| Compound | Symmetry | Case | Method | Remark | Result | experiment |
|---|---|---|---|---|---|---|
| SrIrRhSe6 | P312 | - | AM05 | - | formation energy from the elements -0.50 eV/atom | - |
| HfTiZn | P4/nmm | - | vdW-DF-cx | doubtful: it includes the strain energy of another functional's geometry | formation energy from the elements -0.01 eV/atom | - |
| NbPtGe | P63mc | - | PET-OMAD-S (machine-learned potential) | without LO-TO splitting | top zone-centre optical mode 233 cm-1 | - |
| SrPd2In | R-3m | - | DFT-PBEsol | without LO-TO splitting | top zone-centre optical mode 192 cm-1 | - |
| K5NaO2Po | P4/mmm | - | PET-MAD-S 1.6 (machine-learned potential) | - | Voigt–Reuss–Hill shear modulus 9.46 GPa; Hill-averaged Young's modulus 24.56 GPa; C11 38.96 GPa; C12 8.90 GPa; C13 13.21 GPa; C33 33.91 GPa | - |
| PtCd5 | P-6m2 | - | r2SCAN-L | - | volume per atom 20.5 Å³/atom | - |
| CaZrPbO5 | P-1 | +2.4% uniaxial strain along [100] | DFT-r2SCAN | - | softest optical mode frequency at q = 0 (negative if unstable) 55.96 cm-1; mean electronic dielectric constant ε∞ 4.775; long-wavelength refractive index n∞ averaged over polarisation directions 2.185 | - |
| Se | Cmme | - | HSE06+D3 | - | calculated band-gap energy 1.37 eV | Se (hexagonal (grey, metallic), P3121): band gap = 1.79 eV (300 K) |
| 3R-WS2 | R3m | +6.75% shear strain between [11-20] and [0001] | rVV10 | - | calculated band-gap energy 0.94 eV | unstrained WS2 (3R, R3m): optical gap = 2.07 eV |
| Ni2CuMg3 | P-3m1 | - | DFT-r2SCAN | - | density of states within about 0.2 eV of the Fermi energy 0.471 states/eV per atom | - |
| CaRhSi3 | I4mm | on the lattice of CaRhGe3 | DFT (LDA) | - | calculated band-gap energy 0.00 eV | - |
| K2MgSiS4 | I-42m | - | DFT-r2SCAN | - | theoretical density 2.289 g/cc; mean NN distance 2.442 angstrom; length of lattice vector a 7.716 angstrom; c 6.308 angstrom; mean bond length between the Si site and its 4 nearest neighbours 2.150 angstrom | - |
| NiPdGaAl | F-43m | - | r2SCAN+rVV10 | - | volume per atom 13.0 Å³/atom | - |
| Y2InS | R-3m | - | PET-OMat-S (machine-learned potential) | - | softest optical mode frequency at q = 0 (negative if unstable) 95.07 cm-1 | - |
| BaMgAgGe2 | I-4m2 | - | DFT-PBEsol | - | volume per atom 22.9 Å³/atom | - |
| TlPbGaH6 | P3m1 | - | DFT-PBEsol | - | softest optical mode frequency at q = 0 (negative if unstable) 26.83 cm-1; mean electronic dielectric constant ε∞ 9.916; long-wavelength refractive index n∞ averaged over polarisation directions 3.149 | - |
| Cs2PbH4 | I4/mmm | - | vdW-DF2 | - | Debye temperature derived from elastic moduli 166.2 K | - |
| TaRu5 | P-62m | - | DFT-r2SCAN | - | volume per atom 14.2 Å³/atom | - |
| CsBaN3O6 | R3 | - | DFT-HSE06 | - | volume per atom 19.9 Å³/atom | - |
| CrFe2Rh | I4/mmm | - | PBEsol+DMFT | - | maximum PM-phase persistent d-shell moment 0.930 Bohr magnetons; highest instantaneous on-site magnetic moment of the d electrons 2.244 Bohr magnetons; quasiparticle mass enhancement 2.038 | - |
| Cu2GaAlO4 | P-3m1 | - | DFT-PBEsol | - | bulk modulus B0 174 GPa | - |
| WTi5C4Si2 | P3m1 | - | DFT-PBEsol | - | bulk modulus B0 213 GPa | - |
| Ti2BC | Amm2 | - | DFT-HSE06 | - | speed of sound (shear waves, polycrystal) 6.751 km s⁻¹; Debye temperature derived from elastic moduli 1037 K | - |
| Sr2AuO2I | R-3m | - | PBEsol+D3(BJ) | - | me* 0.61 mₑ | - |